First-principles data

## orthorhombic magnesium carbonate (MgCO3) [Pnma], (110) surface plane, 4.7 Å film
PBE results
calculated band gap: 4.04 eV